Co2HfSi2 [I4/mmm, #139], aluminum at the silicon position, 1 in 10 by PBEsol -> density of electronic states g(E) within roughly 0.4 eV on either side of the Fermi level 0.550 states/eV per atom
NiAs-type ScTe by LDA -> density of electronic states g(E) within roughly 0.4 eV on either side of the Fermi level 0.763 states/eV per atom
MoIr3 [P63/mmc, #194], indium at the iridium position, 1 in 18 by r2SCAN -> density of electronic states g(E) within roughly 0.4 eV on either side of the Fermi level 0.659 states/eV per atom
Hf2Au3, (110) film, about 7 Å thick by r2SCAN -> WF 4.4 eV
Ag5Cu4 [I4/mmm], Ni substituting for Cu (8-fold site), 25% Ni by rev-vdW-DF2 -> density of electronic states g(E) within roughly 0.4 eV on either side of the Fermi level 0.415 states/eV per atom
Ta4Cr3C7 [R3, #146], fluorine at the carbon position (site 3 of 3), 14.3% F by r2SCAN -> density of electronic states g(E) within roughly 0.4 eV on either side of the Fermi level 0.317 states/eV per atom, spin polarization near E_F 7.77 %, cell spin magnetic moment 6.402 μ_B, max. atomic spin moment m_s 2.135 μ_B
MoO2, (111)-cut slab, about 8 Å thick, with Se for the outermost O by MGGAC -> magnetization M 0.2 μ_B/atom
Hg2SeTe [Pmn21], (110) surface, 12.0 Å film by LAK (remark: doubtful: it includes the strain energy of another functional's geometry) -> surface energy σ 0.2 J m-2
CuAl8 [I4/mmm], (110) surface, 11.9 Å film by HISS -> calculated E_g 0.0 eV
Hf2Zr3C2N3 [R3m, #160], boron at the carbon position (next to 3 Hf and 3 Zr), 1 in 8 by SevenNet-l3i5 (machine-learned potential) -> ΔE_sub 0.7 eV
Ti3Fe8Al [P3m1], Mn substituting for Ti (next to 1 Al, 12 Fe and 3 Ti), 1 in 9 by PBEsol -> ΔE_sub 1.4 eV
ZrCuAl [P-6m2], neutral Cu-on-Al antisite, 36-atom cell, from the pure elements by r2SCAN -> energy of formation 1.4 eV